According to DFT (r2SCAN), Y₂La₄O₉ (space group P3m1) (remark: doubtful) has an electron band mass of 2.22 m_0.
According to DFT (r2SCAN), BiBa₂Li₂As (space group P6̄m2) (remark: doubtful) has an electron band mass of 0.39 m_0.
According to DFT (PBEsol), NaKSeS (space group P3m1) has an electron band mass of 0.23 m_0.
According to hybrid DFT (HSE06), Rh₂ZrHfSb₂ (space group R3m) has an electron band mass of 1.30 m_0.
According to r2SCAN+rVV10, Mg₂Cu₄SiGeS₈ (space group Pm) has an electron band mass of 0.34 m_0.
At the DFT (r2SCAN) level, ordered InTe₀.₂₅S₀.₇₅ (space group Pm) shows an electron band mass of 0.35 m_0.
At the rVV10 level, Ga₃InSb₄Se₄ (space group Cm) shows an electron band mass of 0.26 m_0.
At the DFT (PBEsol) level, In₂ScYN₄ (space group P2/m) shows an electron band mass of 0.26 m_0.
At the HSEsol level, RuLa₂LiO₆ (space group C2/m) (remark: not the ground state; doubtful) shows an electron band mass of 1.09 m_0.
At the r2SCAN+rVV10 level, Ba4SiGeTe4Se4 (space group Pm) shows an electron band mass of 0.43 m_0.
According to OFR2, Al₆Mg₂CaC₆ (space group P3̄1m) has an electron band mass of 0.42 m_0.
According to MS2, Cd₃BeTeSe₃ (space group R3m) has an electron band mass of 0.13 m_0.